Calculated properties

| Crystal | Symmetry | Case | Functional | Remark | Result |
|---|---|---|---|---|---|
| Nb on Mo's site beside a vacancy of Te in free-standing monolayer 2H-MoTe2 | - | - | hybrid DFT (HSE06) | the carrier is lower when delocalised; such values missed their lab check | ε(+/0) − Ev -0.22 eV; Ec − ε(+/0) 1.79 eV; Fermi-level position of the +1/0 charge-state transition, with the vacuum level as zero -5.43 eV |
| hydroxyl-covered hexagonal La2O3(0001) bearing 10.0 OH groups per square nanometer | - | Cl atom (in Cl3Hf; bonded to Hf, and to La of the surface; accepting 2 H bonds from O; one of 2 alike) of the adsorbed product of the step O-H* + HfCl4 → O-HfCl3* + HCl, at a coverage of 0.83/nm² | r²SCAN ΔSCF on r²SCAN+rVV10 geometries | not checked against measurements; one of several forms of this termination; the surface is metastable, as it has a lower form; the product may have lower forms; a little less sure, as it converged slowly | Cl 2p3/2 XPS chemical shift referenced to the Cl atom bonded to Hf in the free HfCl4 molecule -3.79 eV; core-hole screening part of the Cl 2p3/2 CLS relative to Cl bonded to Hf in an isolated HfCl4 molecule -1.07 eV |
| bare Ru(0001) | - | tetrakis(dimethylamido)titanium adsorbed on a full inhibitor layer of bis(dimethylamino)dimethylsilane (bound by SiMe2(NMe2)2 → SiC6H17N2* + ½ H2; 1.9 per nm²), 1.57 nm² cell | transition-state theory on r²SCAN+rVV10 | not checked against measurements; with estimated vibrations | log10 of the first-order rate constant for molecular desorption in s⁻¹ at 150 °C 11.9 |
| amorphous Al2O3 with 7.2 OH per 100 Å² of surface | - | inhibitor layer of benzenethiol (bound by PhSH + OH* → C6H5S* + H2O), 1.11 nm² supercell | HSE06-D3(BJ)//r²SCAN+rVV10 | r2SCAN+rVV10 missed its lab check on layers' densities and losses; one patch of a glass that a learned potential made; the full layer is unfavourable at 200 °C and 100 Pa; the slab has a lower form | saturation density of molecules, until sites are exhausted or further molecules bind over 0.6 eV more weakly than the first 3.6 molecules per nm² |
| CO2 adsorbed on Al/Ni-terminated NiAl(110) precovered with 8.5 CO per nm² | - | 0.94 nm² cell | optB88-vdW//rev-vdW-DF2 | the same calculation in rev-vdW-DF2 missed its lab check on clean surfaces; it binds differently on the clean surface | change in adsorption energy relative to the clean surface (positive = weaker binding) 0.46 eV |
| conversion of adsorbed CHCHO and adsorbed oxygen into adsorbed CHCO and adsorbed OH on W(110) | - | - | optB88-vdW//rev-vdW-DF2 | not checked against measurements | reaction energy E_rxn, non-interacting separate adsorbates 0.73 eV |
| the gas-phase dissociative electron attachment e⁻ + CoCl(CO) → Co(CO) + Cl⁻ | - | - | ωB97M-V//ωB97X-D3(BJ) | not checked against measurements; spin-contaminated | thermochemical threshold at 0 K 1.14 eV |
| an isolated pair of neutral O atoms | - | lowest electronic state found, relative to the separate atoms | scalar-relativistic CCSD(T) | not checked against measurements; the basis may hold a barely bound electron too tightly | interaction energy at a separation of 0.7 Å 37.28 eV |
| gaseous SMe | - | - | PBE0-D3(BJ) | - | S-C bond length (central atom to ligand) 1.782 Å; intrinsic atomic orbital partial charge on the central sulfur 0.01 e; q(S) of the central atom from Bader analysis -0.02 e |
| cubic AsB | - | B vacancy defect (VB), overall spin moment 3 μB when the defect charge is 0, 2 μB when it is -1 | DFT (r2SCAN) | the spin is unsure; this method missed its lab check | ε(0/-) − Ev 0.43 eV; Ec − ε(0/-) 0.95 eV |
| an isolated pair of neutral Zn and Lu atoms | - | lowest electronic state found, spin-unrestricted | scalar-relativistic CCSD(T) | less sure, as one determinant describes the pair poorly; unlike r2SCAN's | 2M_S at R = 2 Å 1 |
| a-SiO2 functionalized with OH at 4.1 groups/nm² | - | N atom (in C8H25MoN4; bonded to 2 C and Mo; one of 3 alike) of reacted Mo(NMe2)4 (turned into C8H25MoN4 (with H from the slab, on O)), at a coverage of 0.69/nm² | r²SCAN ΔSCF on r²SCAN+rVV10 geometries | its lab check passed, but had no case like this; one small patch, and a learned potential made the glass; the surface is metastable, as it has a lower form; other products may be lower | EB(N 1s) (adsorbate-free surface E_vac = 0, calibrated to one experimental line) 402.97 eV |
| Σ41 (910)[001] symmetric tilt grain boundary in bcc Ta | - | - | LAK + Landauer transport | the same calculation in r2SCAN missed its lab check; a lower structure may exist | area-specific resistance 0.427 fΩ m²; mean probability of electron backscattering at the interface 41.9 %; Landauer conductance per unit area 0.9830 ×10¹⁵ S/m² |
| amorphous Si3N4 surface with 4.3 NH2 nm⁻² and 4.3 NH nm⁻² | - | reaction N-[C3H7Cl2Si]* + MoCl5 → N-MoCl4* + [C3H7Cl2Si]Cl at a full inhibitor layer of trichloro(propyl)silane (bound by Si(nPr)Cl3 + H* → SiC3H7Cl2* + HCl; 2.6 per nm²), less one molecule per cell,, 1.16 nm² supercell | HSE06-D3(BJ)//r²SCAN+rVV10 | not checked against measurements; from a constrained structure, not a true saddle; its edge-sharing tetrahedra may be unusually reactive; one patch of a glass that a learned potential made; the slab has a lower form | apparent barrier (transition state vs. separated reactants) 1.70 eV; activation energy from the adsorbed state 2.69 eV |
| CoSi2 | Fm-3m | Mg diffusing by the vacancy mechanism, substitutional on the Si site, paired with V_Si | DFT (r2SCAN) | - | Bader atomic charge of magnesium in the transition-state configuration 1.59 e; transition-state magnesium magnetic moment 0.0 μ_B; relaxation volume ΔV_rel at the transition state 4.0 Å³; shortest Mg-Co interatomic distance at the saddle point 2.44 Å; shortest Mg-Si interatomic distance at the saddle point 2.67 Å |
| gas-phase dissociative electron attachment e⁻ + InHMeCl → InMeCl + H⁻ | - | - | CCSD(T)//ωB97X-D3(BJ) | not checked against measurements | thermochemical threshold at 0 K 2.18 eV |
| fcc Cu Σ13 (320)[001] symmetric tilt GB with Al at the boundary | - | 1.45 solute atoms/nm² | RPBE | the same calculation in r2SCAN missed its lab check | strongest-binding-site segregation energy, relative to the most stable site in bulk Cu (negative if bound) -0.12 eV |
| amorphous In-Zn oxide (In:Zn = 1:2) | - | Zn atom (bonded to 5 O; 2.75 Å from the defect) at interstitial H (charge -1; as H on metal; nearest metals Zn at 1.7 Å, Zn at 1.7 Å, Zn at 1.8 Å, Zn at 2.8 Å and In at 3.2 Å) | DFT (r2SCAN) | such values missed their lab check; a learned potential made the glass; it may ionize in a larger cell; usually not the lowest form at this charge | nuclear quadrupole coupling constant C_Q of ⁶⁷Zn -14.6 MHz; quadrupolar asymmetry parameter ηQ 0.40 |
| COOH* → CO* + OH* on Al/Sc-terminated Al3Sc(111) | - | - | r²SCAN+rVV10//rev-vdW-DF2 | not checked against measurements | reaction energy E_rxn, non-interacting separate adsorbates -1.04 eV |
| interstitial O atom beneath the θ-CuAl2(001) surface with Al termination | - | least strongly bound atom of the O adlayer (5.5 nm⁻², 4 per cell), lowest-energy site at a depth of 2.15 to 4.3 Å, other adatoms remaining on the surface | rev-vdW-DF2 | this method missed its lab check on pure metals | energy referenced to oxygen adsorbed on the surface 1.01 eV |
| freestanding HfO2 membrane with (011) faces and 12 cation layers, derived from the monoclinic P21/c polymorph | - | without adsorbed species | r²SCAN+rVV10 | not checked against measurements | mean cation–O bond length for 2-coordinate O at the surface 1.97 Å; average Bader charge of surface O_2c -1.22 e; mean cation–O bond length for 3-coordinate O at the surface 2.11 Å; average Bader charge of surface O_3c -1.32 e |
| S–In pair (neutral atoms, isolated) | - | minimum-energy electronic state among those found | scalar-relativistic r²SCAN | - | E(HOMO) at a distance of 0.7 Å -3.41 eV; E(HOMO) at a distance of 0.8 Å -3.33 eV; E(HOMO) at a distance of 0.9 Å -3.57 eV; E(HOMO) at a distance of 1 Å -3.77 eV; E(HOMO) at a distance of 1.1 Å -3.94 eV; E(HOMO) at a distance of 1.2 Å -4.15 eV |
| cleavage of fluorine from surface-bound SiF3N(CH3)2, with SiF2N(CH3)2 and F both staying adsorbed, on tetragonal MoSi2(112) terminated by silicon | - | - | optB88-vdW//rev-vdW-DF2 | the same calculation in rev-vdW-DF2 missed its lab check | activation barrier relative to the adsorbed reactant 0.50 eV; ETS relative to the gas-phase reactant -0.39 eV |
| oxidation of the Ge–Si bond in the SiGe cluster model Ge(SiH3)2(OH)-SiH3 by H2O2 in aqueous solution | - | stepwise oxidation mechanism, 3 additional explicit waters, etchant concentration 1 mol/L | PBE0-D3(BJ)/SMD//B3LYP-D4 | this method missed its lab check; ωB97M-V's barriers for Ge and SiGe are far above those from measured etch rates | largest free energy barrier at 25 °C measured from the reactants or any preceding minimum 98.5 kJ mol⁻¹; log10(k_Eyring/s⁻¹) per bond at 25 °C with 1 mol/L etchant -4.5 |